Computed values

ωB97M-V/SMD//B3LYP-D4 gives the wet-etch step in which H2SO4 in water breaks the Si-O bond of the SiO2 cluster model Si(OSiH3)2F-OSiH3 (explicit solvation by 3 extra waters, 1 molar etchant in preassociated form, associative channel) (remark: this method missed its lab check; the change with temperature is unreliable) an effective activation Gibbs energy at 80 °C (maximum rise above the lowest preceding minimum, reactants included) of 87.3 kJ/mol, a log10 k (Eyring, per bond, k in s⁻¹, 80 °C, 1 M preassociated etchant) of 0.0, an effective activation Gibbs energy at 160 °C (maximum rise above the lowest preceding minimum, reactants included) of 104.3 kJ/mol and a log10 k (Eyring, per bond, k in s⁻¹, 160 °C, 1 M preassociated etchant) of 0.4. DFT (PBEsol) gives (10-11)[1-210] symmetric tilt grain boundary in hcp Hf (remark: not checked against measurements) an ideal work of separation of 3.72 J/m^2.